BeCN2 [I-4m2, #119]; DFT (PBEsol); lowest zone-center optical phonon frequency (negative if imaginary): 358.7 cm-1
Mg4AgIn5 [P4/mmm]; DFT (PBEsol); lowest zone-center optical phonon frequency (negative if imaginary): 21.06 cm-1